Formula	Space group	Case	Functional	Remark	ω_max(Γ) [cm^-1]
TiCo₂Sn	No. 225	same cell size and shape as HfCo₂Sn	MACE-MPA-0 (machine-learned potential)	without LO-TO splitting	193